compound	symmetry	system	method	remark	result	experiment
CdBiO2Cl	P21/m	sheet, 1 layer	PBE+D3(BJ)	-	energy of formation -1.11 eV per atom	-
Al₃AsP₂(010)	Imm2	11.8 Å film	WC	-	electron affinity 4.47 eV	-
Ag3PS4	Pmn21	(100) surface, 3.8 Å film	DFT (PBE)	-	electron affinity 3.67 eV	-
YVO4	I41/amd	-	WC	-	calculated widest gap near the Fermi level 2.887 eV; calculated gap between filled and empty levels 2.887 eV	band gap 3.7 eV (phosphor host, Eu activated)
AlAsInP(112̄0)	R3m	10.3 Å film	DFT (PBE)	-	calculated band gap 0.94 eV	-
IrMn₃(101̄0)	P6₃/mmc	13.4 Å film	DFT (PBE)	doubtful	mean distance to the nearest neighbour 2.420 Å; distance between the film's outermost nuclei 11.81 Å; shortest distance between two atoms 2.335 Å	-
manganese monoselenide(001)	Fm3̄m	10.5 Å film	DFT (PBEsol)	not the ground state	net moment 2.23 μB per atom	-
AlBN₂	R3m	neutral vacant N site (next to 1 Al and 3 B), 28-atom cell, from the pure elements	MACE-MPA-0 (machine-learned potential)	-	defect formation energy 3.58 eV	-
C₂Nb₄PS(112̄0)	P6̄m2	8.3 Å film	r2SCAN meta-GGA	-	work function 4.13 eV	-
N₃NbTaV	P6̄	-	r2SCAN+rVV10	doubtful	density of states within about 0.4 eV of the Fermi level 0.194 states/eV per atom	-
Cs₂F₅HMn	I4mm	-	DFT (PBE)	doubtful	mean electron mass 5.80 electron masses	-
cubic tripotassium antimonide(110)	-	17.4 Å film	HSE06 hybrid DFT	-	electron affinity 1.94 eV	K3Sb (cubic, Fm-3m): electron affinity 0.9 eV (p-type photocathode)
As₃Sb	R3m	-	AM05	-	highest zone-centre vibration of the computed cell 228.3 cm⁻¹	-
PbSe₂Sn	P4/mmm	-	DFT (PBEsol)	-	density 7.350 g/cm³; mean distance to the nearest neighbour 3.011 Å; mean distance from Pb to its 6 nearest neighbours 3.012 Å; mean distance from Sn to its 6 nearest neighbours 3.012 Å	-
O₄SiSn(110)	C222₁	15.3 Å film	MACE-MPA-0 (machine-learned potential)	-	surface energy 0.48 J/m²	-
AlSb	F-43m	-	r2SCAN+D3(BJ)	-	longitudinal speed of sound in a polycrystal 4.890 km/s; transverse speed of sound in a polycrystal 2.772 km/s; elastic Debye temperature 298.3 K	longitudinal speed of sound 4.85 km/s (298 K), transverse speed of sound 2.84 km/s, Debye temperature 292 K (zincblende, 300 K)
CdMg₃O₆Zn₂	P1	-	MACE-MPA-0 (machine-learned potential)	-	volume 12.9 Å³ per atom	-
Y2Ge2Te5	P-3m1	Al substituting for Ge, 1 in 8	DFT-LDA	doubtful	net spin moment of the cell 0.335 μB; largest spin moment on one atom 0.102 μB	-
Al4P3As	R3m	neutral P vacancy (site 1 of 3), 32-atom cell	DFT (PBE)	-	mean outward shift of the defect site's first shell of neighbours -0.146 Å; largest shift of a host atom 0.473 Å	-
Ga₂SSe	-	neutral vacant Ga site (next to 1 Ga, 2 S and 1 Se) in a sheet, 36-atom cell, from the pure elements	MACE-MPA-0 (machine-learned potential)	-	defect formation energy 2.18 eV	-
BeS₃Zn₂(112̄0)	P3m1	5.5 Å film	DFT (PBEsol)	-	surface energy 0.56 J/m²	-
HfSSe	P2/m	freestanding sheet, 1 layer	PET-OMAD-S+D3(BJ) (machine-learned potential)	-	cleavage energy 0.68 J/m²	-
Ti2GeSi3	C2	As substituting for Si (next to 5 Si and 5 Ti), 16.7% As	DFT (PBE)	-	density of states within about 0.4 eV of the Fermi level 0.331 states/eV per atom	-
Al₂CuIr	P4/mmm	-	DFT (PBEsol)	-	volume 13.1 Å³ per atom	-
CdFeO₂	R3̄m	neutral vacant O site, 28-atom cell, from the pure elements	DFT (PBE)	-	defect formation energy 2.51 eV	-
Mg2GeSiN4	P21	-	DFT (PBEsol)	-	hole mass (harmonic mean over directions) 1.589 m_e	-
CdMgO₈Si₂Zn₂	C2/m	-	PBE+D3	-	volume 10.4 Å³ per atom	-
InSn	-	(010) film, about 10 Å thick ({110} on the underlying cubic axes)	WC	-	work function 3.87 eV	-
lanthanum sesquioxide	P6/mmm	neutral vacant La site, under +2% of biaxial strain in the (0001) plane, 30-atom cell, La-rich	PBE+D3(BJ)	doubtful	defect formation energy 10.42 eV	-
LiNbO3-type magnesium metasilicate(112̄0)	-	7.3 Å film	DFT (PBE)	-	mean distance to the nearest neighbour 1.739 Å; distance between the film's outermost nuclei 6.917 Å; shortest distance between two atoms 1.615 Å	-
I₆SbY	R3	freestanding sheet, 1 layer	DFT-LDA	-	calculated smallest direct gap 2.700 eV	-
Li2CO3	P21/m	-	DFT (PBE)	-	hole mass (harmonic mean over directions) 6.437 m_e	-